Computed values

Task: estimate the HSE06 + spin-orbit coupling result for MgS/ZnSe, (110) orientation, at the in-plane lattice constant of ZnSe.
Answer: conduction band offset of ZnSe with respect to MgS -0.594 eV, valence band offset of MgS with respect to ZnSe -1.62 eV, calculated bandgap of MgS 4.54 eV and calculated bandgap of ZnSe 2.32 eV

Task: estimate the HSE06 + spin-orbit coupling result for ZnxCd1−xSe (x = 0.4375)/Cd0.6875Mg0.3125S0.1875Se0.8125, (001) orientation, at the in-plane lattice constant of Zn0.625Cd0.375Se.
Answer: conduction band offset of Cd0.6875Mg0.3125S0.1875Se0.8125 with respect to Zn0.4375Cd0.5625Se 0.0808 eV, valence band offset of Zn0.4375Cd0.5625Se with respect to Cd0.6875Mg0.3125S0.1875Se0.8125 0.247 eV, calculated bandgap of Zn0.4375Cd0.5625Se 1.67 eV and calculated bandgap of Cd0.6875Mg0.3125S0.1875Se0.8125 2.00 eV

Q: What does HSE06 + spin-orbit coupling give for InAs/InAs1−xPx (x = 0.8125), (001) orientation, at the in-plane lattice constant of InAs?
A: The conduction band offset of InAs0.1875P0.8125 with respect to InAs is 0.372 eV, the valence band offset of InAs with respect to InAs0.1875P0.8125 is 0.189 eV, the calculated bandgap of InAs is 0.300 eV and the calculated bandgap of InAs0.1875P0.8125 is 0.860 eV.

Q: What does HSE06 + spin-orbit coupling give for In0.75Al0.1875Ga0.0625As0.75Sb0.25/AlxGa1−xSb (x = 0.125), (001) orientation, at the in-plane lattice constant of GaSb?
A: The conduction band offset of Al0.125Ga0.875Sb with respect to In0.75Al0.1875Ga0.0625As0.75Sb0.25 is 0.691 eV, the valence band offset of In0.75Al0.1875Ga0.0625As0.75Sb0.25 with respect to Al0.125Ga0.875Sb is -0.406 eV, the calculated bandgap of In0.75Al0.1875Ga0.0625As0.75Sb0.25 is 0.431 eV and the calculated bandgap of Al0.125Ga0.875Sb is 0.716 eV.

Task: estimate the HSE06 + spin-orbit coupling result for In0.3125Ga0.6875As0.875Sb0.125/Al0.1875Ga0.8125As on GaAs(001).
Answer: conduction band offset of Al0.1875Ga0.8125As with respect to In0.3125Ga0.6875As0.875Sb0.125 0.398 eV, valence band offset of In0.3125Ga0.6875As0.875Sb0.125 with respect to Al0.1875Ga0.8125As 0.453 eV, calculated bandgap of In0.3125Ga0.6875As0.875Sb0.125 0.684 eV and calculated bandgap of Al0.1875Ga0.8125As 1.53 eV

Task: estimate the HSE06 + spin-orbit coupling result for GaSb/In0.625Al0.25Ga0.125As0.6875Sb0.3125, (001) orientation, at the in-plane lattice constant of GaSb.
Answer: conduction band offset of In0.625Al0.25Ga0.125As0.6875Sb0.3125 with respect to GaSb -0.477 eV, valence band offset of GaSb with respect to In0.625Al0.25Ga0.125As0.6875Sb0.3125 0.412 eV, calculated bandgap of GaSb 0.589 eV and calculated bandgap of In0.625Al0.25Ga0.125As0.6875Sb0.3125 0.525 eV

Task: estimate the HSE06 + spin-orbit coupling result for Ge/Si0.125Ge0.84375Sn0.03125, (001) orientation, at the in-plane lattice constant of Ge.
Answer: conduction band offset of Si0.125Ge0.84375Sn0.03125 with respect to Ge 0.0169 eV, valence band offset of Ge with respect to Si0.125Ge0.84375Sn0.03125 0.0507 eV, calculated bandgap of Ge 0.716 eV and calculated bandgap of Si0.125Ge0.84375Sn0.03125 0.783 eV

Q: What does HSE06 + spin-orbit coupling give for AlxGa1−xN (x = 0.6875)/AlxGa1−xN (x = 0.3125), (0001) orientation, at the in-plane lattice constant of GaN?
A: The conduction band offset of Al0.3125Ga0.6875N with respect to Al0.6875Ga0.3125N is -0.476 eV, the calculated bandgap of Al0.6875Ga0.3125N is 4.45 eV and the calculated bandgap of Al0.3125Ga0.6875N is 3.80 eV.

Task: estimate the a dielectric-dependent hybrid + spin-orbit coupling result for PbHfO3/Sr0.5Ca0.5Zr0.25Ti0.75O3, (001) orientation, at the in-plane lattice constant of KTaO3 (remark: this method failed a lab check: barrier for electrons).
Answer: conduction band offset of Sr0.5Ca0.5Zr0.25Ti0.75O3 with respect to PbHfO3 -0.0809 eV

Q: What does HSE06 + spin-orbit coupling give for InxGa1−xAs (x = 0.625)/InxAl1−xAs (x = 0.625), (001) orientation, at the in-plane lattice constant of In0.625Al0.375As?
A: The conduction band offset of In0.625Al0.375As with respect to In0.625Ga0.375As is 0.430 eV, the valence band offset of In0.625Ga0.375As with respect to In0.625Al0.375As is 0.190 eV, the calculated bandgap of In0.625Ga0.375As is 0.514 eV and the calculated bandgap of In0.625Al0.375As is 1.13 eV.

Task: estimate the HSE06 + spin-orbit coupling result for Ge/Si0.78125Ge0.09375Sn0.125, (001) orientation, at the in-plane lattice constant of Ge.
Answer: conduction band offset of Si0.78125Ge0.09375Sn0.125 with respect to Ge -0.407 eV, valence band offset of Ge with respect to Si0.78125Ge0.09375Sn0.125 0.396 eV, calculated bandgap of Ge 0.716 eV and calculated bandgap of Si0.78125Ge0.09375Sn0.125 0.705 eV

Task: estimate the HSE06 + spin-orbit coupling result for Zn0.375Cd0.625S0.0625Se0.9375/Al0.125Ga0.875As0.5Sb0.5, (110) orientation, at the in-plane lattice constant of ZnS0.25Te0.75 (remark: this method failed a lab check: barrier for electrons).
Answer: conduction band offset of Al0.125Ga0.875As0.5Sb0.5 with respect to Zn0.375Cd0.625S0.0625Se0.9375 0.467 eV

Q: What does HSE06 + spin-orbit coupling give for GaSb/In0.4375Ga0.5625As0.75Sb0.25 on GaSb(001)?
A: The conduction band offset of In0.4375Ga0.5625As0.75Sb0.25 with respect to GaSb is -0.737 eV, the valence band offset of GaSb with respect to In0.4375Ga0.5625As0.75Sb0.25 is 0.251 eV, the calculated bandgap of GaSb is 0.589 eV and the calculated bandgap of In0.4375Ga0.5625As0.75Sb0.25 is 0.103 eV.

Q: What does HSE06 + spin-orbit coupling give for InAs/In0.8125Al0.125Ga0.0625As on InAs(001)?
A: The conduction band offset of In0.8125Al0.125Ga0.0625As with respect to InAs is 0.158 eV, the valence band offset of InAs with respect to In0.8125Al0.125Ga0.0625As is 0.0142 eV, the calculated bandgap of InAs is 0.300 eV and the calculated bandgap of In0.8125Al0.125Ga0.0625As is 0.472 eV.

Q: What does HSE06 + spin-orbit coupling give for Al0.875Ga0.125As0.5Sb0.5/In0.75Al0.0625Ga0.1875As, (001) orientation, at the in-plane lattice constant of InP?
A: The conduction band offset of In0.75Al0.0625Ga0.1875As with respect to Al0.875Ga0.125As0.5Sb0.5 is -0.973 eV, the valence band offset of Al0.875Ga0.125As0.5Sb0.5 with respect to In0.75Al0.0625Ga0.1875As is -0.0266 eV, the calculated bandgap of Al0.875Ga0.125As0.5Sb0.5 is 1.56 eV and the calculated bandgap of In0.75Al0.0625Ga0.1875As is 0.558 eV.

Task: estimate the HSE06 + spin-orbit coupling result for InxAl1−xAs (x = 0.375)/GaAs1−xSbx (x = 0.1875), (110) orientation, at the in-plane lattice constant of In0.375Al0.625As.
Answer: conduction band offset of GaAs0.8125Sb0.1875 with respect to In0.375Al0.625As -0.489 eV, valence band offset of In0.375Al0.625As with respect to GaAs0.8125Sb0.1875 -0.563 eV, calculated bandgap of In0.375Al0.625As 1.73 eV and calculated bandgap of GaAs0.8125Sb0.1875 0.675 eV

Q: What does HSE06 + spin-orbit coupling give for InAs1−xPx (x = 0.375)/In0.875Ga0.125As0.3125P0.6875, (001) orientation, at the in-plane lattice constant of InP?
A: The conduction band offset of In0.875Ga0.125As0.3125P0.6875 with respect to InAs0.625P0.375 is 0.155 eV, the valence band offset of InAs0.625P0.375 with respect to In0.875Ga0.125As0.3125P0.6875 is 0.213 eV, the calculated bandgap of InAs0.625P0.375 is 0.697 eV and the calculated bandgap of In0.875Ga0.125As0.3125P0.6875 is 1.06 eV.

Task: estimate the HSE06 + spin-orbit coupling result for GaAs/In0.625Ga0.375P on GaAs(001).
Answer: conduction band offset of In0.625Ga0.375P with respect to GaAs 0.0405 eV, valence band offset of GaAs with respect to In0.625Ga0.375P 0.400 eV, calculated bandgap of GaAs 1.30 eV and calculated bandgap of In0.625Ga0.375P 1.75 eV

Q: What does HSE06 + spin-orbit coupling give for InxGa1−xSb (x = 0.3125)/In0.1875Al0.625Ga0.1875Sb, (001) orientation, at the in-plane lattice constant of InAs0.375Sb0.625 (remark: a layer has next to no gap)?
A: The conduction band offset of In0.1875Al0.625Ga0.1875Sb with respect to In0.3125Ga0.6875Sb is 0.678 eV, the valence band offset of In0.3125Ga0.6875Sb with respect to In0.1875Al0.625Ga0.1875Sb is 0.277 eV, the calculated bandgap of In0.3125Ga0.6875Sb is 0.0412 eV and the calculated bandgap of In0.1875Al0.625Ga0.1875Sb is 0.997 eV.

Q: What does HSE06 + spin-orbit coupling give for AlxGa1−xAs (x = 0.875)/AlxGa1−xAs (x = 0.4375), (001) orientation, at the in-plane lattice constant of GaAs?
A: The conduction band offset of Al0.4375Ga0.5625As with respect to Al0.875Ga0.125As is 0.209 eV, the valence band offset of Al0.875Ga0.125As with respect to Al0.4375Ga0.5625As is -0.258 eV, the calculated bandgap of Al0.875Ga0.125As is 1.96 eV and the calculated bandgap of Al0.4375Ga0.5625As is 1.92 eV.

Q: What does HSE06 + spin-orbit coupling give for GaSb/In0.75Ga0.25As0.4375Sb0.5625 on GaSb(001)?
A: The conduction band offset of In0.75Ga0.25As0.4375Sb0.5625 with respect to GaSb is -0.568 eV, the valence band offset of GaSb with respect to In0.75Ga0.25As0.4375Sb0.5625 is 0.101 eV, the calculated bandgap of GaSb is 0.589 eV and the calculated bandgap of In0.75Ga0.25As0.4375Sb0.5625 is 0.123 eV.

Q: What does HSE06 + spin-orbit coupling give for AlxGa1−xAs (x = 0.125)/GaAs1−xPx (x = 0.875), (001) orientation, at the in-plane lattice constant of GaAs?
A: The conduction band offset of GaAs0.125P0.875 with respect to Al0.125Ga0.875As is 0.0135 eV, the valence band offset of Al0.125Ga0.875As with respect to GaAs0.125P0.875 is 0.162 eV, the calculated bandgap of Al0.125Ga0.875As is 1.44 eV and the calculated bandgap of GaAs0.125P0.875 is 1.61 eV.

Task: estimate the HSE06 + spin-orbit coupling result for ZnxCd1−xSe (x = 0.1875)/MgS1−xSex (x = 0.8125), (001) orientation, at the in-plane lattice constant of InP.
Answer: conduction band offset of MgS0.1875Se0.8125 with respect to Zn0.1875Cd0.8125Se 1.20 eV, valence band offset of Zn0.1875Cd0.8125Se with respect to MgS0.1875Se0.8125 0.944 eV, calculated bandgap of Zn0.1875Cd0.8125Se 1.46 eV and calculated bandgap of MgS0.1875Se0.8125 3.61 eV

Task: estimate the HSE06 + spin-orbit coupling result for GaAs/AlxGa1−xAs (x = 0.4375), (001) orientation, at the in-plane lattice constant of AlAs0.875Sb0.125.
Answer: conduction band offset of Al0.4375Ga0.5625As with respect to GaAs 0.362 eV, valence band offset of GaAs with respect to Al0.4375Ga0.5625As 0.263 eV, calculated bandgap of GaAs 1.11 eV and calculated bandgap of Al0.4375Ga0.5625As 1.74 eV